Calculations on Rb4PuO5 in I4/m with r2SCAN shifted to the HSE06 gap yield a n(E ⊥ c) at 589 nm of 1.79 and a real part of the refractive index for E ∥ c at 589 nm of 1.84. Calculations on C34H38N4O2 in P-1 with r2SCAN+rVV10 shifted to the HSE06 gap yield a n(589 nm) of 1.17. Calculations on SrTe2 in C2/c with r2SCAN+rVV10 shifted to the HSE06 gap yield a n(589 nm) of 1.74. With r2SCAN shifted to the HSE06 gap, we obtain for RbPdH2F8 in P-1 a n(589 nm) of 0.95. With r2SCAN shifted to the HSE06 gap, we obtain for Li2V2SeS3 in P3m1 a n(589 nm) of 3.04, a Δn (long-wavelength limit) of 0.972 and a birefringence value (Δn) at λ = 589 nm of 1.006. With r2SCAN+rVV10 shifted to the HSE06 gap, we obtain for CuMnP2S6 in C2 a n(589 nm) of 1.14. With r2SCAN+rVV10 shifted to the HSE06 gap, we obtain for PbSbSe2F in P4/nmm a n(589 nm) of 2.59. Calculations on Cs2PdAt2Cl4 in I4/mmm with r2SCAN shifted to the HSE06 gap with spin–orbit coupling yield a n(589 nm) of 2.49. Calculations on Rb3NaV2Cl9 in C2/m with r2SCAN+U+rVV10 shifted to the HSE06 gap yield an index of refraction at 589 nm along a principal axis tilted 41° from a of 1.57, a n at 589 nm along the indicatrix axis 41° from the crystallographic c axis of 1.83 and a refractive index along the b axis at 589 nm of 1.84. Calculations on CsLiCuBr4 in P-1 with r2SCAN+rVV10 shifted to the HSE06 gap yield an index of refraction at 589 nm along a principal axis tilted 28° from a of 2.20, a n at 589 nm along the indicatrix axis 42° from the crystallographic c axis of 2.33 and a n(589 nm) at 34° from the b axis of 2.58. Calculations on ordered Rb0.5K0.5F3 in C2/m with r2SCAN shifted to the HSE06 gap yield a n at 589 nm along the indicatrix axis 42° from the crystallographic c axis of 1.29, an index of refraction at 589 nm along a principal axis tilted 44° from a of 1.29 and a refractive index along the b axis at 589 nm of 4.39. Calculations on RbFeH4 in C2/m with r2SCAN shifted to the HSE06 gap yield a n(589 nm) of 1.75. Calculations on Cm4Po3S4 in C2/m with r2SCAN+rVV10 shifted to the HSE06 gap yield a n(589 nm) of 3.46. With r2SCAN+U shifted to the HSE06 gap, we obtain for MgMn4Si8O22 in P-1 a n(589 nm) of 1.20. Calculations on CuSeCl in Cmce with r2SCAN+rVV10 shifted to the HSE06 gap yield a n(589 nm) of 1.28. With r2SCAN+U shifted to the HSE06 gap, we obtain for KMn(PO4)2 in P-1 a n(589 nm) of 1.46. With r2SCAN shifted to the HSE06 gap, we obtain for BaRuO3 in P3m1 a n(589 nm) of 1.68. With r2SCAN+rVV10 shifted to the HSE06 gap, we obtain for FeMo2O8(O2) in P-1 a n(589 nm) at 39° from the b axis of 2.17, a n at 589 nm along the indicatrix axis 25° from the crystallographic c axis of 2.26 and an index of refraction at 589 nm along a principal axis tilted 45° from a of 2.55. Calculations on CrV5(PO4)6 in P1 with r2SCAN+U shifted to the HSE06 gap yield a n(589 nm) of 1.57. Calculations on Mg2Cr2O7 in C2/m with r2SCAN+U shifted to the HSE06 gap yield a n(589 nm) of 1.52. Calculations on CuCoPu2O8 in Cmmm with r2SCAN+U shifted to the HSE06 gap yield a n(589 nm) of 2.90. With r2SCAN+U shifted to the HSE06 gap, we obtain for CoAlF5 in Immm a refractive index n along [100] at λ = 589 nm of 1.45, a refractive index along the b axis at 589 nm of 1.43 and a real part of the refractive index for E ∥ c at 589 nm of 1.44. With r2SCAN+rVV10 shifted to the HSE06 gap, we obtain for Er2OBr3 in C2/m a n(589 nm) of 2.36. With r2SCAN shifted to the HSE06 gap, we obtain for CaBiF6 in R-3 a n(E ⊥ c) at 589 nm of 1.46 and a real part of the refractive index for E ∥ c at 589 nm of 1.42. Calculations on C38H20N4O2 in P-1 with r2SCAN+rVV10 shifted to the HSE06 gap yield a n(589 nm) of 1.56. Calculations on AgSeCl4 in C2/c with r2SCAN+rVV10 shifted to the HSE06 gap yield a n(589 nm) of 1.69. With r2SCAN shifted to the HSE06 gap, we obtain for GdNb2O6 in P-1 a n(589 nm) of 1.67, a Δn (long-wavelength limit) of 0.923, a birefringence value (Δn) at λ = 589 nm of 0.710 and a direct absorption onset at α = 1 μm⁻¹ of 1.31 eV. Calculations on ordered FeSe0.5S0.5 in P4mm with r2SCAN+rVV10 shifted to the HSE06 gap yield a n(E ⊥ c) at 589 nm of 3.90 and a real part of the refractive index for E ∥ c at 589 nm of 2.54. Calculations on ordered RbI0.5Br1.5 in P42/nmc with r2SCAN+rVV10 shifted to the HSE06 gap yield a n(E ⊥ c) at 589 nm of 1.65 and a real part of the refractive index for E ∥ c at 589 nm of 5.67. Calculations on Rb6I5 in C2/m with r2SCAN+rVV10 shifted to the HSE06 gap yield a refractive index along the b axis at 589 nm of 1.22, a RI at 589 nm (close to the ab-plane normal) of 1.22 and an index of refraction at 589 nm along a principal axis tilted 7° from a of 1.38. With r2SCAN+rVV10 shifted to the HSE06 gap, we obtain for CsAgPdCl6 in P312 a n(589 nm) of 1.14. Calculations on Cs3Ca2Cl6 in I4/mmm with r2SCAN+rVV10 shifted to the HSE06 gap yield a n(E ⊥ c) at 589 nm of 2.13 and a real part of the refractive index for E ∥ c at 589 nm of 1.95.